crystal, symmetry, case, method, remark, result
an isolated pair of neutral W and Re atoms, -, "lowest electronic state found, relative to the separate atoms", scalar-relativistic r2SCAN, not checked against measurements, E_int at R = 1 Å 269.1 eV
RuAl, Pm-3m, "Pt on Al's site at the antiphase boundary on (112), with a shift of 1/2[11-1], after sliding sideways from the ideal structure", RPBE on r2SCAN geometries, "not checked against measurements; may be too low, as whole planes slid", "E_seg at the site nearest the fault plane, negative for binding -0.972 eV"
NiAl, Pm-3m, "Ru on Ni's site at the antiphase boundary on (112), with a shift of 1/2[11-1]", RPBE on r2SCAN geometries, not checked against measurements, "E_seg at the site nearest the fault plane, negative for binding 0.090 eV; ΔE_seg (most favorable site near the fault, negative = segregation favored) -0.073 eV"
polar Pca2₁ phase of ZrO2 with 6.25 cat.% Ga and 6.25 cat.% Nb, -, "relaxed lattice parameters and positions (zero stress), one Zr28Ga2Nb2O64 SQS, no configurational averaging", DFT-LDA, not checked against measurements, a 5.211 angstrom; unit-cell dimension along the b axis 4.988 angstrom; unit-cell parameter c 5.013 angstrom